Calculated properties

At the PBE level, orthorhombic Sn2Pb2S2TeSe [Pmm2] (+1% biaxial strain in the (001) plane) shows a volume of 30 Å³/atom. According to r2SCAN, rhombohedral Nb2Hf3C5 [R-3m] (at 2.5 GPa) has a volume of 12 Å³/atom.